Computed values

Crystal & Space group & Theory & Result \\
\hline
CsClF & I4/mmm & HSE06 & heat of formation -1.86 eV per atom \\
NiRuY2 & P4/mmm & r2SCAN+rVV10 & bulk resistivity × MFP, c direction 12.38 10⁻¹⁶ Ω m² \\